With HSE06, we obtain for W₃Ta in Ama2 (remark: doubtful: it includes the strain energy of another functional's geometry) a formation enthalpy of 0.07 eV per atom.

Calculations on CuCd₂As₂O₈ in P1̄ with PBEsol yield a formation enthalpy of -1.18 eV per atom.